DFT (r2SCAN) gives V2Ni3Ir4 in C2/m a size of the spin moment per vanadium atom with spin-orbit interaction included of 0.15 Bohr magnetons, a size of the spin moment per iridium atom with spin-orbit interaction included of 0.11 Bohr magnetons and a total spin moment (SOC included) of 1.02 μB per formula unit.
DFT (r2SCAN) gives LaCuSi in P-6m2 a mean atoms-in-molecules (AIM) basin volume for La of 22.5 Å3, a mean atoms-in-molecules (AIM) basin volume for Cu of 18.2 Å3 and a mean atoms-in-molecules (AIM) basin volume for Si of 23.5 Å3.